DFT results

crystal & case & functional & remark & electronic adsorption energy ΔE$_{ads}$, exothermic negative [eV] \\
\hline
O$_3$ on α-cristobalite SiO$_2$(101) with 4.9 Si-CH$_3$/nm² & coverage 0.61 × 10¹⁴ cm⁻², molecular state & rev-vdW-DF2//r2SCAN+rVV10 & not checked against measurements; at best metastable, as a reacted form is lower in r2SCAN+rVV10 & -0.16 \\
AlEt3 adsorbed on amorphous Al2O3 with 7.2 OH per nm² & coverage 0.90 × 10¹⁴ cm⁻², molecular state & r2SCAN+rVV10 & not checked against measurements; one small patch, and a learned potential made the glass; counts from the monomer, though the vapour can be largely dimers; the surface is metastable, as it has a lower form & -2.03 \\
F$_2$/chlorinated m-HfO$_2$($\bar{1}$11) with 2.3 terminal + 6.9 bridging Cl nm⁻² & coverage 0.76 × 10¹⁴ cm⁻², molecular state & RPBE-D3//r2SCAN+rVV10 & not checked against measurements; at best metastable, as a reacted form is lower in r2SCAN+rVV10 & -0.18 \\
COS adsorbed on H-terminated Si(100)-(2×1) with one H per dimer atom & coverage 0.85 × 10¹⁴ cm⁻², molecular state & r2SCAN+rVV10 & not checked against measurements; at best metastable, as a reacted form is lower in r2SCAN+rVV10 & -0.19 \\